At the HSE06 hybrid DFT level, the (110) surface of NbN (I41md) (5.1 Å film) shows an ionisation energy of 3.10 eV.
At the HSEsol level, a (11-20)-oriented trigonal GeSi5 surface (P3m1) (H-capped slab of thickness 3.9 Å) shows a calculated band gap of 2.79 eV.